Computed values

[r2SCAN+rVV10] vitreous InGaZnO4, reaction In-O + H2 → In-H + H-O of one molecule with one In-O bond, at a 2.19 Å In–O bond taken as representative, attacked In coordinated to 6 O, leaving O to 4 In at angles of 108°, 112° and 139° to the bond, FS (remark: a learned potential made the glass; other bonds change too; reducing the cations instead may be far more favourable): net Bader charge of the indium atom under attack = 1.71 e, Bader charge on the leaving O atom = -1.30 e, Bader charge of the molecule's attacking hydrogen = -0.34 e, q_Bader(transferred H) = 0.57 e